| formula | space group | case | functional | remark | result |
|---|---|---|---|---|---|
| hexagonal BiNa₃ | P6₃/mmc, no. 194 | neutral sodium vacancy, 24-atom cell | PBEsol | doubtful | total magnetic moment per cell 0.210 μB; maximum local spin moment 0.023 μB |
| trigonal SnHfSSe₃ | P3m1, no. 156 | neutral sulfur vacancy, 24-atom cell | LDA | doubtful: the moment doesn't fit the electron count, so bands are partly filled on this k-mesh | total magnetic moment per cell 1.444 μB; maximum local spin moment 0.321 μB |
| monoclinic Si₃Ge₃N₈ | Pm, no. 6 | bismuth-for-germanium substitution (site 1 of 3), 1 in 6 | PBE | doubtful | total magnetic moment per cell 0.499 μB; maximum local spin moment 0.072 μB |
| corundum-type Ga₂O₃ | - | germanium-for-gallium substitution, 25% Ge | PBEsol | doubtful | total magnetic moment per cell 0.366 μB; maximum local spin moment 0.095 μB |
| monoclinic GeSi₁₅ | Cm, no. 8 | neutral silicon vacancy (site 14 of 15), 48-atom cell | HSE06 | doubtful | total magnetic moment per cell 2 μB |
| rhombohedral BiSbSe₂Te | R3m, no. 160 | titanium-for-bismuth substitution, 1 in 7 | PBE+D3(BJ) | - | total magnetic moment per cell 0.901 μB; maximum local spin moment 0.605 μB |
| trigonal MoSTe | P3m1, no. 156 | nitrogen-for-sulfur substitution (site 4 of 4), 25% N | LDA | doubtful | total magnetic moment per cell 0.265 μB; maximum local spin moment 0.102 μB |
| orthorhombic SnGeSi₂O₈ | Cmm2, no. 35 | hydrogen-for-oxygen substitution (next to 1 Ge, 1 Si and 1 Sn), 6.25% H | r2SCAN | doubtful | total magnetic moment per cell 0.497 μB; maximum local spin moment 0.144 μB |
| HfZrS4 | P-3m1 | Sb substituting for S (next to 3 Hf), 1 in 16 | LDA | doubtful: the moment doesn't fit the electron count, so bands are partly filled on this k-mesh | total magnetic moment per cell 0.507 μB; maximum local spin moment 0.219 μB |
| SnGe4SiN8 | C2/m | C substituting for N (next to 3 Ge and 1 Si), 6.25% C | LDA | doubtful | total magnetic moment per cell 0.374 μB; maximum local spin moment 0.073 μB |
| rock-salt LiBr | Fm-3m | neutral Br vacancy, 54-atom cell | r2SCAN+D3(BJ) | - | total magnetic moment per cell 1 μB; maximum local spin moment 0.008 μB |
| B-Ta₂O₅ | C2/c, no. 15 | neutral oxygen vacancy (site 2 of 3), 28-atom cell | r2SCAN | - | total magnetic moment per cell 0.000 μB; maximum local spin moment 0.000 μB |
| trigonal GeSi₇C₈ | P3m1, no. 156 | gallium-for-silicon substitution (site 6 of 7), 14.3% Ga | HSE06 | doubtful | total magnetic moment per cell 0.280 μB; maximum local spin moment 0.125 μB |
| rhombohedral TiHfNi₂O₆ | R3, no. 146 | antimony-for-nickel substitution (site 2 of 2), 1 in 8 | revPBE | - | total magnetic moment per cell 13 μB; maximum local spin moment 1.546 μB |
| geikielite (TiMgO₃) | R-3, no. 148 | neutral titanium-on-magnesium antisite, 40-atom cell | PBEsol | - | total magnetic moment per cell 1.999 μB; maximum local spin moment 0.673 μB |
| orthorhombic Sn₃HfO₈ | C222, no. 21 | nitrogen-for-oxygen substitution (site 3 of 3), 4.17% N | r2SCAN+rVV10 | - | total magnetic moment per cell 1 μB; maximum local spin moment 0.624 μB |
| tetragonal Ge₅HfN₈ | I-4, no. 82 | antimony-for-germanium substitution (site 2 of 2), 1 in 10 | r2SCAN | - | total magnetic moment per cell 0.925 μB; maximum local spin moment 0.152 μB |
| rock-salt RbBr | Fm-3m, no. 225 | sulfur-for-bromine substitution, 6.25% S | PBEsol | - | total magnetic moment per cell 1 μB; maximum local spin moment 0.430 μB |
| tetragonal CdTeMoO₆ | P-42₁m, no. 113 | copper-for-cadmium substitution, 1 in 4 | PBE+D3(BJ) | - | total magnetic moment per cell 0.999 μB; maximum local spin moment 0.622 μB |
| rhombohedral AlFe₂BiO₆ | R3, no. 146 | neutral aluminum vacancy, 40-atom cell | PBE | - | total magnetic moment per cell 3.012 μB; maximum local spin moment 3.591 μB |
| tetragonal AgLiCl₂ | I4₁/amd, no. 141 | nickel-for-silver substitution, 1 in 8 | LDA | - | total magnetic moment per cell 0.999 μB; maximum local spin moment 0.809 μB |
| monoclinic Cd₃ZnMg₂O₆ | Cm, no. 8 | silver-for-cadmium substitution (site 2 of 3), 1 in 6 | r2SCAN | - | total magnetic moment per cell 1 μB; maximum local spin moment 0.288 μB |
| trigonal Al₂ScN₃ | P-3m1, no. 164 | carbon-for-nitrogen substitution (next to 1 Al and 4 Sc), 1 in 18 | BLYP | doubtful | total magnetic moment per cell 0.938 μB |
| α-quartz GeO₂ | - | nitrogen-for-oxygen substitution, 16.7% N | PW91 | - | total magnetic moment per cell 1 μB; maximum local spin moment 0.580 μB |
| trigonal Zn₂CdS₃ | P3m1, no. 156 | neutral cadmium vacancy, 24-atom cell | PBE | doubtful: the moment doesn't fit the electron count, so bands are partly filled on this k-mesh | total magnetic moment per cell 0.776 μB; maximum local spin moment 0.111 μB |
| 2H-WSe₂ | - | chlorine-for-selenium substitution, 1 in 16 | MS2 | doubtful: the cell may not be fully relaxed | total magnetic moment per cell 0.023 μB; maximum local spin moment 0.005 μB |
| BPS4 | I222 | neutral B vacancy, under +2.4% of biaxial strain in the (001) plane, 36-atom cell | rev-vdW-DF2 | doubtful: the moment doesn't fit the electron count, so bands are partly filled on this k-mesh | total magnetic moment per cell 2.833 μB; maximum local spin moment 0.329 μB |
| InAl3O6 | R3 | neutral Al vacancy (site 3 of 3), 40-atom cell | PBEsol | - | total magnetic moment per cell 3 μB; maximum local spin moment 0.318 μB |
| tetragonal SnHfGe₂O₈ | I-4, no. 82 | gallium-for-germanium substitution (site 1 of 2), 1 in 8 | PBE | - | total magnetic moment per cell 1 μB; maximum local spin moment 0.092 μB |
| TiSi2O6 | C2 | P substituting for O (site 3 of 3), 16.7% P | r2SCAN | - | total magnetic moment per cell 1 μB; maximum local spin moment 0.372 μB |
| rutile (TiO₂) | - | indium-for-titanium substitution, 25% In | PBEsol | doubtful: the moment doesn't fit the electron count, so bands are partly filled on this k-mesh | total magnetic moment per cell 0.840 μB; maximum local spin moment 0.180 μB |
| Ga₂NiS₄ | - | neutral nickel vacancy in a sheet, 28-atom cell | PBE | - | total magnetic moment per cell 4 μB; maximum local spin moment 0.902 μB |